Ti2NbMoN4 in P-6m2
functional: PBEsol
DOS near E$_F$ (about ±0.2 eV): 0.640 states/eV per atom
shear modulus (VRH average): 196.1 GPa
modulus of elasticity (Hill average): 488.2 GPa
C11: 538.5 GPa
C12: 205.1 GPa
C13: 171.3 GPa

TaMoRh$_6$ in P-6m2
functional: PBEsol+SOC
calculated band gap: 0.00 eV